At the PBE0@PBE level, AlBN2 (R3m) shows a calculated smallest direct gap of 6.026 eV.

At the SCAN level, Cu3Au-type SnPt3 (at p = 6 GPa) shows a density of states within about 0.2 eV of the Fermi level of 0.289 states/eV per atom and a mean Fermi velocity of 3.469 10⁵ m/s.

According to PET-MAD-S 1.6 (machine-learned potential), cubic ZnS (-1% [111] uniaxial strain) has a mean lattice thermal conductivity at 300 K of 44.54 W/(m K), a lattice thermal conductivity across the c axis at 300 K of 46.04 W/(m K), a lattice thermal conductivity along the c axis at 300 K of 41.55 W/(m K) and a mean lattice thermal conductivity at 300 K with a single isotope of each element of 51.33 W/(m K). Experiment gives unstrained ZnS (F-43m) a thermal conductivity of 27 W/(m K) (m-ZnS grade). Experiment gives unstrained ZnS (cubic, F-43m) a thermal conductivity of 0.27 W/(cm K) (300 K).

At the DFT-r2SCAN level, rocksalt SrSe (+3% (001) biaxial strain, out-of-plane dimension fixed) shows an energy relative to the unstrained cell of 17.60 meV/atom and a mean in-plane stress, positive in tension of 2.943 GPa.